{"compound": "Sc2AlN3", "space_group": "I4/mmm", "system": "+0.75% uniaxial strain along [001]", "method": "HSE06 hybrid DFT", "lowest optical phonon at the zone centre (negative if imaginary) [cm⁻¹]": 82.00}
{"compound": "SrTiSi2O7", "space_group": "#63", "system": "+1.5% [001] uniaxial strain", "method": "r2SCAN+D3(BJ)-ATM", "lowest optical phonon at the zone centre (negative if imaginary) [cm⁻¹]": 75.11, "mean electronic relative permittivity": 3.092, "long-wavelength refractive index (mean over directions)": 1.758}